DFT results

According to rev-vdW-DF2, the bond scission of adsorbed CH$_2$OH that gives HCHO* and H* on copper (111) has a d(O–H) at the transition state for the bond being cleaved of 1.44 Å, a modulus of the imaginary harmonic frequency of the transition structure on a rigid slab of 1304 cm-1, a net atomic Bader charges summed over the adsorbate in the transition state of -0.34 e and an E$_{ZPE}$(TS) − E$_{ZPE}$(IS) of -0.22 eV.

At the rev-vdW-DF2 level, acac(ads) + H$_2$O(ads) → Hacac(ads) + OH(ads) on Ru(10$\bar{1}$1) (Hacac: acetylacetone (enol), acac: acetylacetonate) (remark: the saddle is mainly another motion than the bond's breaking) shows a d(O–H) at the transition state for the bond being cleaved of 1.52 Å, a forming O-H bond distance at the TS of 1.03 Å, a modulus of the imaginary harmonic frequency of the transition structure on a rigid slab of 110 cm-1, a net atomic Bader charges summed over the adsorbate in the transition state of -1.11 e and an E$_{ZPE}$(TS) − E$_{ZPE}$(IS) of 0.01 eV.

According to rev-vdW-DF2, the bond scission of adsorbed MoO(OH)I$_2$ that gives MoO$_2$I$_2$* and H* on molybdenum (110) has a d(O–H) at the transition state for the bond being cleaved of 1.21 Å, a modulus of the imaginary harmonic frequency of the transition structure on a rigid slab of 1293 cm-1, a net atomic Bader charges summed over the adsorbate in the transition state of -2.03 e and an E$_{ZPE}$(TS) − E$_{ZPE}$(IS) of -0.17 eV.

According to rev-vdW-DF2, the bond scission of adsorbed COH that gives CO* and H* on tungsten (110) has a d(O–H) at the transition state for the bond being cleaved of 1.26 Å, a modulus of the imaginary harmonic frequency of the transition structure on a rigid slab of 1489 cm-1, a net atomic Bader charges summed over the adsorbate in the transition state of -1.03 e and an E$_{ZPE}$(TS) − E$_{ZPE}$(IS) of -0.18 eV.

According to rev-vdW-DF2, acac(ads) + HCOOH(ads) → Hacac(ads) + HCOO(ads) on Co(0001) (Hacac: acetylacetone (enol), acac: acetylacetonate) has a d(O–H) at the transition state for the bond being cleaved of 1.29 Å, a forming O-H bond distance at the TS of 1.16 Å, a modulus of the imaginary harmonic frequency of the transition structure on a rigid slab of 759 cm-1, a net atomic Bader charges summed over the adsorbate in the transition state of -1.38 e and an E$_{ZPE}$(TS) − E$_{ZPE}$(IS) of -0.13 eV.

According to rev-vdW-DF2, the bond scission of adsorbed CHC(C)OH that gives CHC(C)O* and H* on rhodium (211) has a d(O–H) at the transition state for the bond being cleaved of 1.46 Å, a modulus of the imaginary harmonic frequency of the transition structure on a rigid slab of 1112 cm-1, a net atomic Bader charges summed over the adsorbate in the transition state of -0.50 e and an E$_{ZPE}$(TS) − E$_{ZPE}$(IS) of -0.18 eV.

At the rev-vdW-DF2 level, CH$_3$OH(ads) → CH$_3$O(ads) + H(ads) on Si-terminated IrSi(011) (axes b < a < c) shows a d(O–H) at the transition state for the bond being cleaved of 1.22 Å, a modulus of the imaginary harmonic frequency of the transition structure on a rigid slab of 1141 cm-1, a net atomic Bader charges summed over the adsorbate in the transition state of -0.30 e and an E$_{ZPE}$(TS) − E$_{ZPE}$(IS) of -0.16 eV.

According to rev-vdW-DF2, the elementary step CH$_2$OH* → HCHO* + H* on the Ru/Si-terminated (110) surface of RuSi in the CsCl structure type has a d(O–H) at the transition state for the bond being cleaved of 1.35 Å, a modulus of the imaginary harmonic frequency of the transition structure on a rigid slab of 1252 cm-1, a net atomic Bader charges summed over the adsorbate in the transition state of -0.69 e and an E$_{ZPE}$(TS) − E$_{ZPE}$(IS) of -0.19 eV.

According to rev-vdW-DF2, CH$_2$OH(a) → HCHO(a) + H(a) on CoSi$_2$(110)-Co/Si has a d(O–H) at the transition state for the bond being cleaved of 1.29 Å, a modulus of the imaginary harmonic frequency of the transition structure on a rigid slab of 1320 cm-1, a net atomic Bader charges summed over the adsorbate in the transition state of -1.07 e and an E$_{ZPE}$(TS) − E$_{ZPE}$(IS) of -0.19 eV.

At the rev-vdW-DF2 level, the reaction H2O* → OH* + H* on Si-terminated tetragonal MoSi2(112) precovered with 7.3 O per nm² (1.24 nm² cell) (remark: the layer has a lower arrangement that the search missed; the barrier may be too high, as the path starts above the reactants' lowest state; the surface itself rearranges; counts from the reactant's rearranged layer; the top may be too high, as its layer is in a higher form than the reactant's; may include a further rebuilding of the surface) shows a d(O–H) at the transition state for the bond being cleaved of 1.34 Å, a modulus of the imaginary harmonic frequency of the transition structure on a rigid slab of 1325 cm-1, a net atomic Bader charges summed over the adsorbate in the transition state of -0.47 e and an E$_{ZPE}$(TS) − E$_{ZPE}$(IS) of -0.18 eV.

At the rev-vdW-DF2 level, dissociation of adsorbed CH$_2$OH into HCHO* and H* on Al-terminated Al$_3$Ti(110) shows a d(O–H) at the transition state for the bond being cleaved of 1.28 Å, a modulus of the imaginary harmonic frequency of the transition structure on a rigid slab of 1219 cm-1 and an E$_{ZPE}$(TS) − E$_{ZPE}$(IS) of -0.19 eV.